Calculated properties

At the PBEsol level, GaIr$_2$W in No. 123 (using the TaIr$_2$Ga cell parameters) shows a phonon-induced electrical resistivity parallel to the basal plane at 300 K of 11.08 μΩ cm, an e-ph resistivity at 300 K (I ∥ c) of 7.579 μΩ cm, an electron-phonon coupling strength λ of 0.293 and an electron mean free path at 300 K of 18.35 nm.

According to r2SCAN, CuZn2Al in I-4m2 has a phonon-induced electrical resistivity parallel to the basal plane at 300 K of 5.788 μΩ cm, an e-ph resistivity at 300 K (I ∥ c) of 6.471 μΩ cm, an electron-phonon coupling strength λ of 0.404 and an electron mean free path at 300 K of 13.15 nm.

At the PBEsol level, TiAuAl in P-62m (on the lattice of TiIrAl) shows a phonon-induced electrical resistivity parallel to the basal plane at 300 K of 171.6 μΩ cm, an e-ph resistivity at 300 K (I ∥ c) of 75.36 μΩ cm, an electron-phonon coupling strength λ of 0.903 and an electron mean free path at 300 K of 1.549 nm.

According to r2SCAN, SrYAu2Ga2 in P-3m1 has a phonon-induced electrical resistivity parallel to the basal plane at 300 K of 25.59 μΩ cm, an e-ph resistivity at 300 K (I ∥ c) of 39.29 μΩ cm, an electron-phonon coupling strength λ of 0.387 and an electron mean free path at 300 K of 6.369 nm.

At the r2SCAN level, VHfN$_2$ in No. 174 (using the NbVN$_2$ cell parameters) shows a phonon-induced electrical resistivity parallel to the basal plane at 300 K of 50.45 μΩ cm, an e-ph resistivity at 300 K (I ∥ c) of 77.82 μΩ cm, an electron-phonon coupling strength λ of 0.517 and an electron mean free path at 300 K of 2.415 nm.

According to r2SCAN, InZr$_2$C in No. 160 has a phonon-induced electrical resistivity parallel to the basal plane at 300 K of 10.90 μΩ cm, an e-ph resistivity at 300 K (I ∥ c) of 90.00 μΩ cm, an electron-phonon coupling strength λ of 0.173 and an electron mean free path at 300 K of 15.79 nm.

At the r2SCAN level, Ta2W4Ru in R-3m shows a phonon-induced electrical resistivity parallel to the basal plane at 300 K of 18.87 μΩ cm, an e-ph resistivity at 300 K (I ∥ c) of 12.20 μΩ cm, an electron-phonon coupling strength λ of 0.377 and an electron mean free path at 300 K of 8.513 nm.

At the r2SCAN level, Nb$_2$Ta$_3$MoC$_3$ in No. 156 shows a phonon-induced electrical resistivity parallel to the basal plane at 300 K of 20.86 μΩ cm, an e-ph resistivity at 300 K (I ∥ c) of 16.62 μΩ cm, an electron-phonon coupling strength λ of 0.209 and an electron mean free path at 300 K of 12.66 nm.

At the r2SCAN level, Al$_3$RhHf$_2$ in No. 166 shows a phonon-induced electrical resistivity parallel to the basal plane at 300 K of 33.19 μΩ cm, an e-ph resistivity at 300 K (I ∥ c) of 19.39 μΩ cm, an electron-phonon coupling strength λ of 0.370 and an electron mean free path at 300 K of 5.753 nm.

At the PBEsol level, VTi$_7$C$_4$ in No. 160 (remark: doubtful) shows a phonon-induced electrical resistivity parallel to the basal plane at 300 K of 54.33 μΩ cm, an e-ph resistivity at 300 K (I ∥ c) of 72.33 μΩ cm, an electron-phonon coupling strength λ of 0.196 and an electron mean free path at 300 K of 7.007 nm.

According to r2SCAN, SnInCu in No. 131 has a phonon-induced electrical resistivity parallel to the basal plane at 300 K of 7.816 μΩ cm, an e-ph resistivity at 300 K (I ∥ c) of 8.730 μΩ cm, an electron-phonon coupling strength λ of 0.405 and an electron mean free path at 300 K of 13.42 nm.

According to r2SCAN, Ag$_2$Cd$_2$CaBa in No. 164 (using the BaCaAu$_2$Ag$_2$ cell parameters) has a phonon-induced electrical resistivity parallel to the basal plane at 300 K of 19.88 μΩ cm, an e-ph resistivity at 300 K (I ∥ c) of 67.29 μΩ cm, an electron-phonon coupling strength λ of 0.404 and an electron mean free path at 300 K of 6.477 nm.

According to r2SCAN, MgScZr in P4/nmm has a phonon-induced electrical resistivity parallel to the basal plane at 300 K of 32.48 μΩ cm, an e-ph resistivity at 300 K (I ∥ c) of 112.8 μΩ cm, an electron-phonon coupling strength λ of 0.500 and an electron mean free path at 300 K of 6.812 nm.

At the PBEsol level, NbRh2Cu in P4/mmm (on the lattice of ZrRh2Cu) shows a phonon-induced electrical resistivity parallel to the basal plane at 300 K of 13.67 μΩ cm, an e-ph resistivity at 300 K (I ∥ c) of 15.86 μΩ cm, an electron-phonon coupling strength λ of 0.183 and an electron mean free path at 300 K of 17.98 nm.

According to r2SCAN, Ti4Al in I4/m (remark: doubtful) has a phonon-induced electrical resistivity parallel to the basal plane at 300 K of 102.9 μΩ cm, an e-ph resistivity at 300 K (I ∥ c) of 146.3 μΩ cm, an electron-phonon coupling strength λ of 0.796 and an electron mean free path at 300 K of 1.274 nm.

According to r2SCAN, PdNiSn4 in P4/mmm has a phonon-induced electrical resistivity parallel to the basal plane at 300 K of 11.41 μΩ cm, an e-ph resistivity at 300 K (I ∥ c) of 11.78 μΩ cm, an electron-phonon coupling strength λ of 0.367 and an electron mean free path at 300 K of 11.21 nm.

At the r2SCAN level, ScZrSnN in P63mc (on the lattice of ScTiSnN) shows a phonon-induced electrical resistivity parallel to the basal plane at 300 K of 13.16 μΩ cm, an e-ph resistivity at 300 K (I ∥ c) of 27.22 μΩ cm, an electron-phonon coupling strength λ of 0.329 and an electron mean free path at 300 K of 9.815 nm.

According to r2SCAN, Ga$_3$AuSr$_2$ in No. 187 has a phonon-induced electrical resistivity parallel to the basal plane at 300 K of 36.48 μΩ cm, an e-ph resistivity at 300 K (I ∥ c) of 46.19 μΩ cm, an electron-phonon coupling strength λ of 0.615 and an electron mean free path at 300 K of 3.924 nm.

At the PBEsol level, PtRu$_2$ in No. 194 shows a phonon-induced electrical resistivity parallel to the basal plane at 300 K of 11.50 μΩ cm, an e-ph resistivity at 300 K (I ∥ c) of 14.29 μΩ cm, an electron-phonon coupling strength λ of 0.514 and an electron mean free path at 300 K of 4.713 nm.

According to r2SCAN, LaScPt2Ga2 in P-3m1 has a phonon-induced electrical resistivity parallel to the basal plane at 300 K of 34.76 μΩ cm, an e-ph resistivity at 300 K (I ∥ c) of 40.33 μΩ cm, an electron-phonon coupling strength λ of 0.521 and an electron mean free path at 300 K of 4.617 nm.

At the r2SCAN level, AuPd$_2$Pt in No. 123 shows a phonon-induced electrical resistivity parallel to the basal plane at 300 K of 7.190 μΩ cm, an e-ph resistivity at 300 K (I ∥ c) of 7.529 μΩ cm, an electron-phonon coupling strength λ of 0.321 and an electron mean free path at 300 K of 13.19 nm.

At the PBEsol level, Nb2InC in R-3m shows a phonon-induced electrical resistivity parallel to the basal plane at 300 K of 22.30 μΩ cm, an e-ph resistivity at 300 K (I ∥ c) of 22.32 μΩ cm, an electron-phonon coupling strength λ of 0.419 and an electron mean free path at 300 K of 6.657 nm.

According to r2SCAN, RhCuMo$_2$ in No. 139 (remark: doubtful) has a phonon-induced electrical resistivity parallel to the basal plane at 300 K of 53.59 μΩ cm, an e-ph resistivity at 300 K (I ∥ c) of 86.22 μΩ cm, an electron-phonon coupling strength λ of 2.078 and an electron mean free path at 300 K of 1.875 nm.

At the PBEsol level, InGeSbTe$_3$ in No. 156 (using the InGeGaTe$_3$ cell parameters) shows a phonon-induced electrical resistivity parallel to the basal plane at 300 K of 31.96 μΩ cm, an e-ph resistivity at 300 K (I ∥ c) of 42.57 μΩ cm, an electron-phonon coupling strength λ of 0.200 and an electron mean free path at 300 K of 17.81 nm.

According to PBEsol, LuO in P63/mmc has a phonon-induced electrical resistivity parallel to the basal plane at 300 K of 40.13 μΩ cm, an e-ph resistivity at 300 K (I ∥ c) of 13.16 μΩ cm, an electron-phonon coupling strength λ of 0.498 and an electron mean free path at 300 K of 5.598 nm.

At the r2SCAN level, Zr$_3$BN in No. 155 shows a phonon-induced electrical resistivity parallel to the basal plane at 300 K of 145.8 μΩ cm, an e-ph resistivity at 300 K (I ∥ c) of 92.60 μΩ cm, an electron-phonon coupling strength λ of 0.688 and an electron mean free path at 300 K of 1.952 nm.

According to r2SCAN, ZrY$_2$LaO in No. 123 has a phonon-induced electrical resistivity parallel to the basal plane at 300 K of 69.41 μΩ cm, an e-ph resistivity at 300 K (I ∥ c) of 50.55 μΩ cm, an electron-phonon coupling strength λ of 0.633 and an electron mean free path at 300 K of 2.902 nm.

According to r2SCAN, AlInV$_4$C$_2$ in No. 187 has a phonon-induced electrical resistivity parallel to the basal plane at 300 K of 20.21 μΩ cm, an e-ph resistivity at 300 K (I ∥ c) of 56.05 μΩ cm, an electron-phonon coupling strength λ of 0.339 and an electron mean free path at 300 K of 5.364 nm.

At the r2SCAN level, SrAl2SiSn in P3m1 (remark: doubtful) shows a phonon-induced electrical resistivity parallel to the basal plane at 300 K of 66.41 μΩ cm, an e-ph resistivity at 300 K (I ∥ c) of 303.4 μΩ cm, an electron-phonon coupling strength λ of 0.316 and an electron mean free path at 300 K of 7.204 nm.

At the r2SCAN level, CuAu$_5$ in No. 164 shows a phonon-induced electrical resistivity parallel to the basal plane at 300 K of 3.265 μΩ cm, an e-ph resistivity at 300 K (I ∥ c) of 4.465 μΩ cm, an electron-phonon coupling strength λ of 0.238 and an electron mean free path at 300 K of 25.30 nm.

According to r2SCAN, ZnNiPdSr in No. 160 (remark: doubtful) has a phonon-induced electrical resistivity parallel to the basal plane at 300 K of 12.71 μΩ cm, an e-ph resistivity at 300 K (I ∥ c) of 47.84 μΩ cm, an electron-phonon coupling strength λ of 0.302 and an electron mean free path at 300 K of 8.543 nm.

According to r2SCAN, TiTaNbC3 in P-3m1 has a phonon-induced electrical resistivity parallel to the basal plane at 300 K of 24.14 μΩ cm, an e-ph resistivity at 300 K (I ∥ c) of 25.99 μΩ cm, an electron-phonon coupling strength λ of 0.694 and an electron mean free path at 300 K of 4.361 nm.